Computed values

| Crystal | Symmetry | Functional | Average nearest-neighbor distance at the 2-coordinate Te site [Å] |
|---|---|---|---|
| SbNTe | #14 | rVV10 | 2.880 |
| N2Te3O2 | #15 | rVV10 | 2.016 |
| ordered In0.5Al0.5Te | #12 | r²SCAN | 2.630 |
| NaTlFe2Te4 | #5 | PBEsol | 2.491 |